Simulation summary

r2SCAN-D4//rev-vdW-DF2 gives solid Rh(C7H9O2)3 (C7H9O2 has SMILES CC(=O)C1=C([O-])CCC1) (molecular crystal, space group P21/c, 4 formula units per primitive cell, hypothetical packing copied from the Al analogue) (remark: the same calculation in rev-vdW-DF2 missed its lab check on differences between like compounds) a magnitude of the static lattice energy (vibrations neglected) of 173.3 kJ/mol, an enthalpy of sublimation at 298 K, estimated as the static sublimation energy minus 2RT of 168.4 kJ/mol and a DFT-D4 dispersion term in the electronic sublimation energy of 107.9 kJ/mol.
rev-vdW-DF2 gives the sublimation Ga2(NMe2)4(Me)2(s) → Ga2(NMe2)4(Me)2(g) (molecular crystal, space group P21/c, 4 formula units per primitive cell, an ordered model of a disordered crystal) (remark: this method missed its lab check on differences between like compounds; this functional's sublimation energies depend on the pseudopotentials) a magnitude of the static lattice energy (vibrations neglected) of 106.7 kJ/mol, an enthalpy of sublimation at 298 K of 103.2 kJ/mol, a cohesive energy of the crystal relative to unrelaxed molecules of 108.8 kJ/mol and a monomer relaxation energy E(optimized) − E(crystal geometry) of -2.1 kJ/mol.
rev-vdW-DF2 predicts that the sublimation ZnCl2(s) → ZnCl2(g) (framework structure, space group P21/c, 12 formula units per primitive cell) (remark: this method missed its lab check on differences between like compounds; this functional's sublimation energies depend on the pseudopotentials) has a magnitude of the static lattice energy (vibrations neglected) of 130.3 kJ/mol and an enthalpy of sublimation at 298 K of 126.9 kJ/mol.
r2SCAN+rVV10//rev-vdW-DF2 predicts that the sublimation Sn2(NEt2)2(Me)4Cl2(s) → Sn2(NEt2)2(Me)4Cl2(g) (molecular crystal, space group C2/c, 4 formula units per primitive cell) (remark: the same calculation in rev-vdW-DF2 missed its lab check on differences between like compounds) has a magnitude of the static lattice energy (vibrations neglected) of 151.5 kJ/mol and an enthalpy of sublimation at 298 K, estimated as the static sublimation energy minus 2RT of 146.6 kJ/mol.
r2SCAN-D4//rev-vdW-DF2 gives the crystal-to-vapor transition 1/4 Nb₄F₂₀ → NbF₅ (molecular crystal, space group C2/m, 1 formula unit per primitive cell) (remark: the same calculation in rev-vdW-DF2 missed its lab check on differences between like compounds) a magnitude of the static lattice energy (vibrations neglected) of 95.8 kJ/mol and an enthalpy of sublimation at 298 K of 91.2 kJ/mol.
r2SCAN-D4//rev-vdW-DF2 predicts that solid Ti(C12H26N2O2)(OiPr)2 (C12H26N2O2 has SMILES CN(CCN(C)CC(C)(C)[O-])CC(C)(C)[O-]) (molecular crystal, space group P-1, 2 formula units per primitive cell) (remark: the same calculation in rev-vdW-DF2 missed its lab check on differences between like compounds) has a magnitude of the static lattice energy (vibrations neglected) of 108.9 kJ/mol, an enthalpy of sublimation at 298 K, estimated as the static sublimation energy minus 2RT of 103.9 kJ/mol and a DFT-D4 dispersion term in the electronic sublimation energy of 75.1 kJ/mol.
rev-vdW-DF2 gives the sublimation Zn2(C10H14NO)2(Et)2(s) → Zn2(C10H14NO)2(Et)2(g) (C10H14NO has SMILES Cc1cccc(CC(C)(C)[O-])n1) (molecular crystal, space group P1, 1 formula unit per primitive cell) (remark: this method missed its lab check on differences between like compounds; this functional's sublimation energies depend on the pseudopotentials) a magnitude of the static lattice energy (vibrations neglected) of 168.9 kJ/mol, an enthalpy of sublimation at 298 K, estimated as the static sublimation energy minus 2RT of 163.9 kJ/mol, a cohesive energy of the crystal relative to unrelaxed molecules of 179.2 kJ/mol and a monomer relaxation energy E(optimized) − E(crystal geometry) of -10.3 kJ/mol.
r2SCAN-D4//rev-vdW-DF2 gives solid Ru(C12H21O)(C5Me5) (C12H21O has SMILES C=C(C=C([O-])C(C)(C)C)C(C)(C)C) (molecular crystal, space group P212121, 4 formula units per primitive cell) (remark: the same calculation in rev-vdW-DF2 missed its lab check on differences between like compounds) a magnitude of the static lattice energy (vibrations neglected) of 107.6 kJ/mol, an enthalpy of sublimation at 298 K, estimated as the static sublimation energy minus 2RT of 102.7 kJ/mol and a DFT-D4 dispersion term in the electronic sublimation energy of 78.7 kJ/mol.
PBE0-D4//rev-vdW-DF2 gives solid C8H20Sb2 (SMILES C[CH2][Sb]([CH2]C)[Sb]([CH2]C)[CH2]C) (molecular crystal, space group P-1, 2 formula units per primitive cell) (remark: the same calculation in rev-vdW-DF2 missed its lab check on differences between like compounds; the crystal's bond lengths may be wrong, to judge by measurements) a magnitude of the static lattice energy (vibrations neglected) of 101.8 kJ/mol, an enthalpy of sublimation at 298 K of 98.1 kJ/mol and a DFT-D4 dispersion term in the electronic sublimation energy of 102.6 kJ/mol.
r2SCAN-D4//rev-vdW-DF2 gives the sublimation Ga2(C2H6NO)2(Me)4(s) → Ga2(C2H6NO)2(Me)4(g) (C2H6NO has SMILES CN(C)[O-]) (molecular crystal, space group P21/c, 2 formula units per primitive cell) (remark: the same calculation in rev-vdW-DF2 missed its lab check on differences between like compounds) a magnitude of the static lattice energy (vibrations neglected) of 101.2 kJ/mol, an enthalpy of sublimation at 298 K of 96.2 kJ/mol and a DFT-D4 dispersion term in the electronic sublimation energy of 61.8 kJ/mol.
r2SCAN-D4//rev-vdW-DF2 predicts that the sublimation of Ru₃(CO)₁₂ (molecular crystal, space group P21/c, 4 formula units per primitive cell) (remark: the same calculation in rev-vdW-DF2 missed its lab check on differences between like compounds) has a magnitude of the static lattice energy (vibrations neglected) of 117.9 kJ/mol, an enthalpy of sublimation at 298 K of 111.9 kJ/mol and a DFT-D4 dispersion term in the electronic sublimation energy of 80.3 kJ/mol.
PBE0-D4//rev-vdW-DF2 gives solid C3H9NOSi (SMILES CC(C)=NO[SiH3]) (molecular crystal, space group P21/c, 4 formula units per primitive cell) (remark: the same calculation in rev-vdW-DF2 missed its lab check on differences between like compounds) a magnitude of the static lattice energy (vibrations neglected) of 60.6 kJ/mol, an enthalpy of sublimation at 298 K of 54.9 kJ/mol and a DFT-D4 dispersion term in the electronic sublimation energy of 57.0 kJ/mol.